According to DFT (r2SCAN), AgCuLa2Si2 [P-6m2] has a reflectance (450 nm) of 39 %, a reflectance (550 nm) of 42 %, a reflectance (633 nm) of 48 % and a reflectance (650 nm) of 50 %.

At the DFT (r2SCAN) level, ZnCo3Mn2 [Cmmm] shows a reflectance (450 nm) of 53 %, a reflectance (550 nm) of 49 %, a reflectance (633 nm) of 47 % and a reflectance (650 nm) of 48 %.

According to DFT (r2SCAN), Sn3Nb12As [Pmmm] has a reflectance (450 nm) of 54 %, a reflectance (550 nm) of 57 %, a reflectance (633 nm) of 57 % and a reflectance (650 nm) of 57 %.

At the DFT (r2SCAN) level, Ir2NiZr [P4/mmm] shows a reflectance (450 nm) of 61 %, a reflectance (550 nm) of 53 %, a reflectance (633 nm) of 53 % and a reflectance (650 nm) of 53 %.

At the DFT (r2SCAN) level, ZnAuMg2Sr [I4mm] shows a reflectance (450 nm) of 71 %, a reflectance (550 nm) of 71 %, a reflectance (633 nm) of 74 % and a reflectance (650 nm) of 75 %.

At the DFT (r2SCAN) level, AgLaSrSi3 [Fmmm] shows a reflectance (450 nm) of 43 %, a reflectance (550 nm) of 45 %, a reflectance (633 nm) of 38 % and a reflectance (650 nm) of 37 %.

At the DFT (r2SCAN) level, In4AgCa5 [P4/mmm] shows a reflectance (450 nm) of 54 %, a reflectance (550 nm) of 56 %, a reflectance (633 nm) of 66 % and a reflectance (650 nm) of 67 %.

At the DFT (r2SCAN) level, AlZn3Cu4 [I4/mmm] shows a reflectance (450 nm) of 55 %, a reflectance (550 nm) of 43 %, a reflectance (633 nm) of 67 % and a reflectance (650 nm) of 77 %.

According to DFT (r2SCAN), Sn3Cu2La2 [Cmcm] has a reflectance (450 nm) of 50 %, a reflectance (550 nm) of 50 %, a reflectance (633 nm) of 54 % and a reflectance (650 nm) of 55 %.

At the DFT (r2SCAN) level, Mg2IrB6 [Pbam] shows a reflectance (450 nm) of 39 %, a reflectance (550 nm) of 43 %, a reflectance (633 nm) of 40 % and a reflectance (650 nm) of 40 %.

At the DFT (r2SCAN) level, Pt2PdCaB [P4/mmm] shows a reflectance (450 nm) of 52 %, a reflectance (550 nm) of 58 %, a reflectance (633 nm) of 51 % and a reflectance (650 nm) of 50 %.

At the DFT (r2SCAN) level, L21 SnMnCo2 shows a reflectance (450 nm) of 53 %, a reflectance (550 nm) of 49 %, a reflectance (633 nm) of 42 % and a reflectance (650 nm) of 41 %.

According to DFT (r2SCAN), Al9Ni2Mg [I41/amd] has a reflectance (450 nm) of 68 %, a reflectance (550 nm) of 73 %, a reflectance (633 nm) of 73 % and a reflectance (650 nm) of 72 %.

According to DFT (r2SCAN), LaMg5Rh6 [Cmmm] has a reflectance (450 nm) of 53 %, a reflectance (550 nm) of 57 %, a reflectance (633 nm) of 59 % and a reflectance (650 nm) of 59 %.

According to DFT (r2SCAN), NbInSeS [P3m1] has a reflectance (450 nm) of 41 %, a reflectance (550 nm) of 37 %, a reflectance (633 nm) of 41 % and a reflectance (650 nm) of 41 %.

At the DFT (r2SCAN) level, ordered Mg7In0.5Ga0.5 [P4/mmm] shows a reflectance (450 nm) of 88 %, a reflectance (550 nm) of 88 %, a reflectance (633 nm) of 88 % and a reflectance (650 nm) of 88 %.